Calculated properties

compound  symmetry  system  theory  remark  result
Sr3Hf2ZrO9  No. 123  -3% biaxial strain in the (001) plane  SevenNet-l3i5 (machine-learned potential)  -  E_strain 33.09 meV atom⁻¹; mean in-plane stress (negative in compression) -13.11 GPa
PtS2  No. 164  +1.6% uniaxial strain along [1-100]  GFN1-xTB (tight binding)  -  E_strain -192.5 meV atom⁻¹; longitudinal stress in uniaxial tension (+) or compression (−) -2.789 GPa
ordered Sn0.25Si0.25Ge0.5  No. 115  +3.6% uniaxial strain along [001], other dimensions held  PET-MAD-S 1.6 (machine-learned potential)  -  E_strain 9.478 meV atom⁻¹; longitudinal stress in uniaxial tension (+) or compression (−) 3.345 GPa
LaLuAl2O6  No. 51  -3.6% biaxial strain in the (010) plane, other dimensions held  SevenNet-0 (machine-learned potential)  -  E_strain 42.98 meV atom⁻¹; mean in-plane stress (negative in compression) -19.61 GPa
1T-SnSe2  -  +1.5% biaxial strain in the (0001) plane  SevenNet-0+D3(BJ) (machine-learned potential)  -  E_strain 3.206 meV atom⁻¹; mean in-plane stress (negative in compression) 1.349 GPa
cubic CsPbF3  -  +1% uniaxial strain along [111], other dimensions held  DFT (PBE)  -  E_strain 0.145 meV atom⁻¹; longitudinal stress in uniaxial tension (+) or compression (−) 0.558 GPa
RuCo6Ni  Pm  -2.25% uniaxial strain along [001]  DFT (PBEsol)  doubtful  E_strain 6.932 meV atom⁻¹
ordered Ti0.5Zr0.5S2  No. 164  +1.2% biaxial strain in the (0001) plane  r²SCAN+D3(BJ)  -  E_strain 2.970 meV atom⁻¹; mean in-plane stress (negative in compression) 1.989 GPa